surface reaction BH3* → BH2* + H* over Mo(321) in the presence of 1.8 adsorbed acac groups per nm², 1.67 nm² cell, acac: acetylacetonate / rev-vdW-DF2 (remark: the layer has a lower arrangement that the search missed) / transition-state B–H bond length for the bond being broken: 1.70 Å / ν‡ (magnitude of the imaginary frequency, fixed slab): 537 cm-1 / net Bader charge on the adsorbate in the activated complex: -0.96 e / zero-point energy correction to the forward activation energy: -0.06 eV
the reaction BH3* + F* → BH2* + HF* on Ir(211) precovered with 12.8 F per nm², 1.09 nm² cell / rev-vdW-DF2 (remark: the layer rearranges into a higher form than its reference, and a lower one may exist) / transition-state B–H bond length for the bond being broken: 2.15 Å / H-F bond length in the transition state (forming bond): 1.37 Å / ν‡ (magnitude of the imaginary frequency, fixed slab): 886 cm-1 / net Bader charge on the adsorbate in the activated complex: 0.13 e / zero-point energy correction to the forward activation energy: -0.08 eV